{"compound": "Mo1 Re1 S6 W1", "system": "sheet", "method": "LDA", "remark": "doubtful: it includes the strain energy of another functional's geometry", "energy of mixing from WMo2S6 and WRe2S6 as such sheets [meV/atom]": 11.08}